First-principles data

Compound, Symmetry, Method, Remark, Energy of mixing from Ta5Al and Zr5Al in the Cmmm structure [meV/atom]
Zr3Ta2Al, Cmmm, MS-PBEl, doubtful: the cell and its end members may not have kept one structure, 99.52
Zr4TaAl, Amm2, AM05, doubtful: it includes the strain energy of another functional's geometry, 58.75